Q: What does ωB97X-D3(BJ) give for the gas-phase reaction between Ga(C2H5)3 and OH yielding Ga(C2H4)(C2H5)2 and H2O by abstraction?
A: The Hirshfeld charge on the Ga in the first product is 0.42 e, the O-H distance (new bond in the second product) is 0.96 Å, the O-H Mayer bond order (new bond in the second product) is 1.00 and the Hirshfeld charge on the O in the second product is -0.33 e.